Simulation summary

Q: What does DFT-HSE06 give for YSc3O6 (space group Ia-3, #206)?
A: The computed min. direct gap is 5.48 eV.

Task: estimate the DFT-HSE06 result for ordered Sr0.5Ca0.5O2 (space group C2/m, #12).
Answer: computed min. direct gap 4.90 eV

Q: What does HSEsol give for ordered In0.25Al0.75As (space group P-43m, #215)?
A: The computed min. direct gap is 2.09 eV, the computed E_gap with SO coupling is 1.96 eV, the calculated density is 4.35 g/cm^3 and the ΔE vs. competing phases is 9 meV/atom.

Q: What does DFT-HSE06 give for cotunnite-type barium iodide?
A: The computed min. direct gap is 4.16 eV.